When TiTa3Al2C2 in P3m1 is calculated with r2SCAN, the average volume per atom is 14.1 Å³/atom.
We ran r2SCAN+rVV10 on FrYSe4 in P4/nbm, #125 and found that its average volume per atom is 29.8 Å³/atom.